Simulation summary

| compound | functional | length of the Al-Ge bond to the dissociating ligand before dissociation [Å] | summed Wiberg-Mayer bond order to the departing ligand | relaxed bond force constant k_relaxed for the bond that dissociates [N/m] | q_Bader(leaving ligand) in the reactant [e] | electronic dissociation energy to frozen fragments [kJ/mol] |
|---|---|---|---|---|---|---|
| gas-phase reaction AlMe2(GeH3) → AlMe2 + GeH3 | PBE0-D3(BJ) | 2.476 | 0.92 | 124 | -0.68 | 296 |